Computed values

Crystal & Symmetry & Method & m$_e$* (DOS) [m₀] & N$_c$ at 300 K [cm⁻³] & Energy separation to the next conduction band [eV] & Effective mass of a hole (m*$_h$) [m₀] & Hole density-of-states effective mass [m₀] & Effective DOS N$_v$ (T = 300 K) [cm⁻³] \\
\hline
C$_{14}$H$_{26}$N$_2$O$_{12}$Zn & P-1 & r2SCAN+rVV10 & 8.7 & 6.5e+20 & 0.65 & 16 & 8.5 & 6.2e+20 \\